1. Mg1 O1, magnesium vacancy paired with a titanium atom occupying a magnesium lattice site, charge state +2, spin S = 1, roughly C2v local symmetry: r²SCAN on HSE06 geometries (remark: HSE06, which gave the structure, may spread the hole too far) integrated spin density summed over all Mg sites -0.04 electrons, integrated spin density summed over all O sites 2.05 electrons, integrated spin density summed over all Ti sites 0.00 electrons
2. gallium zinc oxide (amorphous, 2 Ga per 1 Zn), Zn atom (bonded to 4 O; 3.97 Å from the defect) at interstitial H (charge -1; as a hydroxyl; nearest metals Ga at 2.5 Å, Zn at 2.5 Å, Zn at 2.5 Å, Ga at 3.0 Å and Ga at 3.0 Å): r2SCAN (remark: such values missed their lab check; a learned potential made the glass; metals trap two of the electrons; includes a lasting rearrangement of the glass) zinc-67 quadrupolar coupling C_Q -21.1 MHz, electric field gradient asymmetry parameter 0.29
3. pristine Ir(111), surface Ir atom (bonded to 9 Ir, and to C of the adsorbate; level with the adsorbate-free surface's top heavy atom; one of 4 alike) beside the adsorbed product of the step CCTBA → CO* + C11H10Co2O5* (CCTBA dissociates at its Co-C bond), areal coverage of 0.98 per square nanometer: PBEsol ΔSCF on r²SCAN+rVV10 geometries (remark: its lab check passed, but had no case like this; the product may have lower forms) Ir 4f7/2 binding energy (referenced to the Fermi level, calibrated to one measured line) 60.45 eV, ΔBE(Ir 4f7/2) vs. the substrate peak -0.36 eV
4. CaF2 (Fm-3m), interstitial Co: HSE06 (remark: a lower state may be missing; this method missed its lab check on levels) E_ZPL (hole capture, initial charge +1) 5.38 eV, reorganisation energy λ for hole capture by a centre of charge +1 1.80 eV, average vibrational quantum for hole capture by a center of charge +1 49 meV, HR factor S, lower limit (h⁺ capture, charge state +1) 36.5, classical barrier for nonradiative hole capture in charge state +1 1.77 eV, luminescence band maximum for radiative capture of a hole by the defect with charge +1 3.57 eV
5. indium zinc oxide (amorphous, 1 In per 2 Zn), O atom (neighbours In at 2.10 Å (which has 6 O), In at 2.16 Å (5 O), In at 2.17 Å (6 O); 3.9 Å from the defect) at an O vacancy holding one H (charge -1; as H on metal; the missing O was bonded to 1 In and 3 Zn; nearest metals Zn at 1.9 Å, Zn at 2.1 Å, In at 2.3 Å, Zn at 2.4 Å and Zn at 2.8 Å): r²SCAN ΔSCF (remark: not checked against measurements; a learned potential made the glass; it may ionize in a larger cell; metals trap two of the electrons, and in HSE06 such forms are almost never as stable as charge +1; without the cell's charged background, about 0.2 eV higher per unit of positive charge) ΔE_B(O 1s) with respect to the pristine-film O average -0.55 eV
6. amorphous InGaZnO_x (In/Ga/Zn molar ratio 2/1/2), Zn atom (bonded to 4 O; 3.61 Å from the defect) at interstitial H (charge -1; as H on metal; nearest metals Ga at 1.6 Å, Ga at 1.9 Å, Zn at 3.1 Å, In at 3.1 Å and Ga at 3.4 Å): LAK on r²SCAN geometries (remark: such values missed their lab check; a learned potential made the glass; usually not the lowest form at this charge; includes a lasting rearrangement of the glass) zinc-67 quadrupolar coupling C_Q 17.3 MHz
7. parallel WSi2N4 bilayer with the top layer sliding from AbBcBbA BcCaCcB to AbBcBbA CaAbAaC stacking, atomic planes listed from the bottom, A/B/C for anions and a/b/c for cations: rev-vdW-DF2 (remark: not checked against measurements; this method probably binds layers somewhat too strongly) interlayer binding energy per unit area 23.34 meV Å⁻², sliding activation barrier E_a 11.60 meV per unit cell, area-normalized sliding barrier 1.583 meV Å⁻²
8. amorphous Ga-Zn oxide (Ga:Zn = 5:1), O atom (of a hydroxyl; neighbours Ga at 1.89 Å (which has 4 O), Ga at 1.90 Å (4 O); H at 0.991 Å; 0.99 Å from the defect) at interstitial H (charge +1; as a hydroxyl; nearest metals Ga at 2.4 Å, Ga at 2.5 Å, Ga at 2.7 Å, Ga at 3.1 Å and Ga at 3.4 Å): r2SCAN (remark: such values missed their lab check; a learned potential made the glass; includes a lasting rearrangement of the glass) oxygen-17 quadrupolar coupling C_Q 7.10 MHz, electric field gradient asymmetry parameter 0.47
9. elementary step acac* → CH3C(O)CHC(CH2)O* + H* on NiAl(100) (Al-terminated), acac: acetylacetonate: RPBE//rev-vdW-DF2 E_TS − E_IS, with the adsorbed reactant as initial state 0.73 eV
10. Zn4SeS3 (P-43m), In on Zn's site, an ordered alloy, in the growth that favours it most, with chemical potentials relative to the elements of 0 eV for In and -0.34 eV for Zn: r²SCAN with HSE06 band edges (remark: not checked against measurements) formation energy in the +1 charge state with the Fermi level at the valence band maximum -1.22 eV, formation energy in the -1 charge state with the Fermi level at the valence band maximum 4.34 eV, defect formation energy with E_F halfway between the VBM and CBM 0.29 eV
11. Al1 N1, nitrogen vacancy paired with a zinc atom occupying an aluminum lattice site, charge +2, atom: Al with 4 N at 1.82 to 2.22 Å and 1 Al at 2.64 Å, 2.6 Å from the defect: HSE06 ΔSCF on r²SCAN geometries (remark: such values missed their lab check, which had only other elements) Al 2p core-level shift relative to the perfect crystal 1.44 eV
12. half a monolayer of O in threefold-hollow sites on W(110), 2×1, band of the rock of CH3 bonded to N (mixed with the antisymmetric N-C stretch of CH3 bonded to N; the 3rd highest in wavenumber of 3 such; 2 modes per cell) at the reacting site after the step SiMe3(NMe2) → SiMe3* + NMe2*, 1.1 nm² surface cell: PBEsol (remark: such values missed their lab check in r2SCAN+rVV10; the product may have lower forms) intensity-weighted mean harmonic frequency 1068 cm⁻¹
13. N on O's site near the interface of amorphous Al2O3 on amorphous InGaZnO4, 1.4 Å into the amorphous Al2O3 from interface 2, at a site bonded to 3 Al: HSE06 (remark: one site in one model; includes a wider rearrangement of the stack; not converged with the cell's size; an unsure charge correction; this method missed its lab check) (+4/0) charge transition level above the VBM of amorphous Al2O3 1.55 eV, (+4/0) charge transition level below the CBM of amorphous Al2O3 3.88 eV
14. P21/c Hf0.75Zr0.25O2 with 6.25% of the cations replaced by Ba, charge-balanced by O vacancies at 3.12% site concentration, zero stress, one Hf23Zr7Ba2O62 special quasirandom structure (SQS): PBEsol (remark: not checked against measurements) mean optical dielectric constant 5.01
15. baddeleyite-type HfO2, tin atom occupying a hafnium lattice site paired with a lutetium atom occupying a hafnium lattice site, charge 0, spin 1/2, about C1 symmetry, nucleus: O with 3 Hf at 2.04 to 2.13 Å, 2.79 Å from the atom with the most spin: r²SCAN on HSE06 geometries nuclear quadrupole coupling constant of ¹⁷O 0.60 MHz, integrated spin magnetization in the atom's Voronoi volume 0.026 electrons
16. substrate-free ZrO2 film with a thickness of 8 cation layers, cut parallel to the (101) plane of the polar Pca21 crystal, polar axis along c, 1 HF adsorbed on each surface per 37 Å² cell: r²SCAN+rVV10 (remark: the same calculation in HSE06 missed its lab check; it may have no barrier to the lower form; sensitive to the arrangement of H; only metastable; the k-mesh can miss a band edge) bulk-referenced IP on the positive side of the polarization 6.74 eV, IE from the bulk valence band edge (P⁻ face) 8.69 eV
17. the aqueous cleavage of the Si-C bond of Si(OH)3-CH3 (a cluster model of a low-k organosilicate) by HF, 4 further explicit waters, etchant at 1 mol/L, associative path: LC-ωPBE-D3(BJ)/SMD//B3LYP-D4 (remark: this method missed its lab check; the change with temperature is unreliable) lg(k/s⁻¹) per bond from Eyring theory at 80 °C and c(etchant) = 1 mol/L -14.2
18. LaF3(0001) surface, ligand transfer F* + AlCl3 → Cl* + AlFCl2, which hands Cl to a top La atom (originally bonded to 9 F), 1.33 nm² supercell: ωB97M-V//r²SCAN+rVV10 (remark: r2SCAN+rVV10 missed its lab check on barriers; a higher saddle may lie on the way; a lower path may exist) activation energy from the adsorbed state 0.85 eV, E_TS relative to the separated reactants -1.46 eV, reverse activation barrier relative to the adsorbed products 1.45 eV, overall barrier including desorption (largest rise from any state to a later one) 2.46 eV
19. a 6-atom Fe cluster on a free monolayer of MoS2, with one top S in 16 missing, lowest form found, unreacted with the surface: r²SCAN+rVV10 (remark: this method missed its lab check) E_f/atom, referenced to the bulk metal 1.49 eV, average binding energy per atom of the supported cluster, free-atom reference (positive = bound) 3.39 eV
20. Sb_6/F-TiN(111) (full F layer on the next N sites), no chemical reaction with the support: RPBE (remark: the same calculation in r2SCAN+rVV10 missed its lab check; an idealized termination) total energy difference, heaped or upright configuration minus flat-lying configuration -1.46 eV
21. pristine Nb(110), ordered monolayer of the carboxylic acid C19H38O2 (R-COOH → RCOO* + ½ H2, R = octadecyl), packing density 3.72 molecules/nm², 2 per supercell: rev-vdW-DF2 (remark: not checked against measurements; a carboxylate has bent over, and binds through its carbon too) energy change per molecule on reaction of the gas with the uncoated surface (negative if energy is released) -4.74 eV, ΔE_rxn per unit area (vs uncoated surface + gas, negative if exothermic) -17.7 eV/nm²
22. an O vacancy holding one H in amorphous In-W oxide (In:W = 5:1), mean over 3 sites with 3 In around the site: HSE06 (remark: a learned potential made the glass; not checked against measurements; leaves out levels buried in the valence band; some of its traps are shallow in r2SCAN, and may ionise in a larger cell) filled Kohn-Sham defect level relative to the conduction band minimum, charge -1 -1.05 eV
23. Si2N2O (Cmc21), B on Si's site next to N on O's site, charge +1, spin 1/2, about C1 symmetry, nucleus: O with 2 Si at 1.60 to 1.64 Å, 4.02 Å from the atom with the most spin: r²SCAN on HSE06 geometries (remark: in a test radical the isotropic part was over 25% off the all-electron value) ¹⁷O Fermi contact term -0.99 MHz, ¹⁷O anisotropic hfi parameter (A∥ − a)/2 -1.43 MHz
24. AlN with 33.3% cation-site Y doping in the layered-hexagonal (h-BN-type) phase, layers held planar, ε_xx = ε_yy = -3% referred to the wurtzite phase's (0001) plane, one SQS realization, Al32Y16N48: LDA (remark: not checked against measurements) unit-cell parameter a 3.225 Å, c 5.547 Å